Computed values

Formula & Symmetry & Method & Result & expt. \\
\hline
Cr2S3 & R-3m & r²SCAN+rVV10 & ΔE_hull 105 meV/atom; cohesive energy 4.30 eV atom⁻¹; mass density 3.54 g/cc & Cr2S3 (phase not stated): cohesive energy = 4.05 eV per atom (heats of formation); Cr2S3 (rhombohedral, R-3): density = 3.77 g/cm³ \\
AcCs2LaO4 & P2/m & r²SCAN & ΔE_hull 8 meV/atom; cohesive energy 5.28 eV atom⁻¹; mass density 6.55 g/cc; formation energy per atom including spin-orbit coupling -2.760 eV atom⁻¹ & - \\